When HfZr5In6 in #71 is calculated with PBEsol, the enthalpy of formation is -0.37 eV/atom.

When SrAgBi in #186 is calculated with r²SCAN (remark: doubtful: it includes the strain energy of another functional's geometry), the enthalpy of formation is -0.70 eV/atom.

We ran PBEsol on LaY3Ni14 in #160 and found that its enthalpy of formation is -0.36 eV/atom.

When LiZrCu3Au in #160 is calculated with MACE-MPA-0 (machine-learned potential), the enthalpy of formation is -0.18 eV/atom.

When Cu2VSeS3 in Cm is calculated with rev-vdW-DF2, the enthalpy of formation is -0.54 eV/atom.

When a nanosheet of AlAsSiS in #156 (number of layers: 1) is calculated with MS-PBEl (remark: doubtful: it includes the strain energy of another functional's geometry), the enthalpy of formation is -0.52 eV/atom.

When MgZn2Al3Sb3Te3 in #8 is calculated with WC, the enthalpy of formation is -0.27 eV/atom.

We ran PBEsol on La4Zn3Ga in #166 and found that its enthalpy of formation is -0.35 eV/atom.

We ran HSE06 on Co2N in #58 (remark: doubtful: it includes the strain energy of another functional's geometry) and found that its enthalpy of formation is 0.58 eV/atom.

We ran HSE06 on ordered Hg0.25Mg0.625Cd0.125Te in #6 (remark: doubtful: it includes the strain energy of another functional's geometry) and found that its enthalpy of formation is -0.79 eV/atom.

We ran TM on VW2 in #139 (remark: doubtful: it includes the strain energy of another functional's geometry) and found that its enthalpy of formation is -0.10 eV/atom.

We ran r2SCAN+D3(BJ) on ordered Rb0.5Na0.5HgBr3 in #148 and found that its enthalpy of formation is -1.24 eV/atom.

We ran PBEsol on IrNi2 in #139 and found that its enthalpy of formation is 0.06 eV/atom.

We ran r2SCAN+SOC on V3Mo2Rh in P4/mmm (remark: doubtful: it includes the strain energy of another functional's geometry) and found that its enthalpy of formation is -0.22 eV/atom.

We ran rSCAN on Na4Li4HfSnO8 in P-1 (remark: doubtful: it includes the strain energy of another functional's geometry) and found that its enthalpy of formation is -2.20 eV/atom.

When Rb2NaRhBr6 in #164 is calculated with mBEEF (remark: doubtful: it includes the strain energy of another functional's geometry), the enthalpy of formation is -1.47 eV/atom.

When ordered Sn1.5Si0.5Se3O in #21 is calculated with MACE-MPA-0 (machine-learned potential), the enthalpy of formation is -0.46 eV/atom.

We ran r²SCAN on Li3TaO4 in #217 and found that its enthalpy of formation is -2.71 eV/atom.

When YMoN3 in #15 is calculated with r²SCAN, the enthalpy of formation is -1.12 eV/atom.

We ran r2SCAN+SOC on Ga3BN2P2 in #156 (remark: doubtful: it includes the strain energy of another functional's geometry) and found that its enthalpy of formation is -0.33 eV/atom.

When Ag2SnTe3 in #43 is calculated with PBEsol+D3(BJ) (remark: doubtful: it includes the strain energy of another functional's geometry), the enthalpy of formation is 0.10 eV/atom.

When BaSrSnO4 in #36 is calculated with SevenNet-l3i5 (machine-learned potential), the enthalpy of formation is -2.35 eV/atom.

We ran OFR2 on InTaO4 in #65 (remark: doubtful: it includes the strain energy of another functional's geometry) and found that its enthalpy of formation is -2.42 eV/atom.

When PdNi3In6 in #156 is calculated with PBEsol, the enthalpy of formation is -0.27 eV/atom.

When Mn3Re3Cd2Ge4 in Cmmm is calculated with r²SCAN, the enthalpy of formation is 0.16 eV/atom.

We ran r²SCAN on In3GaAs2SbP in C2 and found that its enthalpy of formation is -0.33 eV/atom.

When In5N3P2 in #160 is calculated with optPBE-vdW (remark: doubtful: it includes the strain energy of another functional's geometry), the enthalpy of formation is 0.08 eV/atom.

We ran MS2 on BaTaSbO6 in P312 (remark: doubtful: it includes the strain energy of another functional's geometry) and found that its enthalpy of formation is -2.47 eV/atom.

We ran PBEsol on Ti3Zn2Ga in #65 and found that its enthalpy of formation is -0.34 eV/atom.

When Hf2NiZnN in P4/nmm is calculated with r2SCAN+rVV10 (remark: doubtful: it includes the strain energy of another functional's geometry), the enthalpy of formation is -0.97 eV/atom.

When Pd2AsSe in P21/c is calculated with r2SCAN+rVV10 (remark: doubtful: it includes the strain energy of another functional's geometry), the enthalpy of formation is -0.34 eV/atom.

When ZrVS4 in #7 is calculated with PBEsol, the enthalpy of formation is -1.13 eV/atom.